LiS2 (P21/c); r²SCAN shifted to the HSE06 gap; zero-frequency electronic refractive index: 2.29; electronic dielectric constant: 5.25; refractive index at a wavelength of 589 nm: 2.43; optical birefringence (λ → ∞): 0.312; double refraction for 589 nm light: 0.373; energy at which direct absorption first reaches 1 per micrometre: 2.98 eV
Na₂Sm₂Ti₃O₁₀ (I4/mmm); r²SCAN shifted to the HSE06 gap; zero-frequency electronic refractive index: 2.09; electronic dielectric constant: 4.35; refractive index at a wavelength of 589 nm: 2.14; optical birefringence (λ → ∞): 0.039; double refraction for 589 nm light: 0.036; Abbe number (νd): 28